crystal, system, method, remark, result
H interstitial near the Al2O3/GaN(0001) interface, "depth 2.5 Å in GaN from interface 1 between Ga-face (0001) GaN and Al2O3, coordinated by 1 N at q = +1, by 2 Ga at q = -1", HISS, one site in one model; its depth differs with its charge; the same calculation in HSE06 missed its lab check, defect transition level (+1/-1) above EV of GaN 3.56 eV
near-interface N vacancy in SiO2/GaN(1-100), "1.8 Å deep in GaN, measured from interface 2, 4-fold coordinated by Ga", TASK, one site in one model; one charge is only metastable; the same calculation in HSE06 missed its lab check, defect transition level (-1/-3) above EV of GaN 4.33 eV